When La₆Sn₂NO in Fm3̄m is calculated with rVV10, the density of states within about 0.4 eV of the Fermi energy is 0.803 states/eV per atom.

We ran HSEsol on La₂Cu₄Ge₃As in P4mm and found that its density of states within about 0.4 eV of the Fermi energy is 0.145 states/eV per atom.

We ran DFT-r2SCAN on Ga₇AlN₅As₃ in P1 and found that its lattice parameter a is 3.460 Å, its lattice parameter b is 6.001 Å and its lattice constant c is 12.06 Å.

We ran TPSS on VInO₃ in R3c and found that its theoretical band gap is 0.0 eV.

When the neutral Rh vacancy (V_Rh) (11-fold site) in TaRh₂ in P6₃/mmc (Rh-rich limit, 36-atom supercell) is calculated with DFT-r2SCAN, the energy of formation is 1.3 eV.

When the (010) face of TaNb₂Mo₃ in Amm2 (4.8 Å thick) is calculated with DFT-PBEsol, the surface energy γ is 3.2 J m-2.

We ran DFT-HSE06 on neutral Bi on the La site (Bi_La) in Rb₂LaBiSe₄ in P2/m (32-atom cell, μi = μi(pure element)) (remark: doubtful: it includes the strain energy of another functional's geometry) and found that its energy of formation is 4.7 eV.

We ran DFT-PBEsol on a neutral C self-interstitial (Cᵢ) in Hf₅NbAl₂C₄ in P3m1 (36-atom cell, μi = μi(pure element)) and found that its energy of formation is 0.6 eV.

When SrMg₆La₅ in Immm is calculated with vdW-DF3-opt1, the density of states within about 0.4 eV of the Fermi energy is 1.048 states/eV per atom.

When MgCe₆Sn in P4/mmm is calculated with PET-OMat-S (machine-learned potential), the bulk modulus is 35 GPa.

We ran HISS+SOC on a two-dimensional crystal of Bi₂OS₂ in C2/m (2 layers thick) and found that its electron effective mass is 0.76 m0.

We ran DFT (LDA) on the (112̄0) face of InTeS₂ in R3̄m (5.7 Å thick) and found that its workfunction is 4.5 eV.